Computed values

Within BEEF-vdW, Ga<sub>2</sub>Au<sub>3</sub>Ba (space group P6/mmm, #191) is found to have a near-Fermi-level density of states (DOS, window half-width ≈ 0.2 eV) of 0.461 states/eV per atom.